compound & symmetry & case & functional & γ$_{surf}$ [J m-2] \\
\hline
(100)-oriented BaMg$_2$Ge$_2$ surface & I4/mmm & 6.9-Å-thick slab & GGA-PBEsol & 0.95 \\